Zr$_{3}$Ni$_{4}$Bi$_{2}$Sb$_{2}$ in Fmm2, substitutional Nb on the Zr site (site 2 of 2), 1 out of 9 by DFT-r2SCAN => ΔE$_{sub}$ 1.7 eV